Simulation summary

| formula | space group | case | method | remark | mean density of states in a window of roughly ±0.4 eV centred on EF [states/eV per atom] |
|---|---|---|---|---|---|
| TaMo3S4Se4 | - | sheet | LDA | - | 0.348 |
| triclinic Nb5Ni4P4 | P-1, no. 2 | Au on the Ni site (Au_Ni), sublattice concentration 1/8 | r²SCAN | - | 0.428 |
| tetragonal Y2PtCu4Ga3 | P-4m2, no. 115 | neutral Pt-on-Ga antisite defect (Pt_Ga) (5-fold site), simulation box of 30 atoms | r²SCAN | - | 0.487 |
| Mo3Se3I | R-3 | neutral Mo interstitial, 28-atom cell | r2SCAN+SOC | doubtful: the average over energy may be far from the value at the Fermi level itself, and can even change the other way | 0.320 |